Simulation summary

Task: estimate the DFT-PBEsol result for a two-dimensional structure of Al₂BN₃.
Answer: VBM depth below vacuum 5.40 eV

Task: estimate the MS2 result for a sheet of BiSbSe3 (remark: doubtful).
Answer: VBM depth below vacuum 5.70 eV

Q: What does DFT-HSE06 give for a sheet of TiSnS4 (on the lattice of ZrSnS4)?
A: The VBM depth below vacuum is 7.24 eV.

Task: estimate the HSE06@PBE result for a sheet of In6Se5S (-1.2% biaxial strain in its plane) (remark: doubtful).
Answer: VBM depth below vacuum 6.61 eV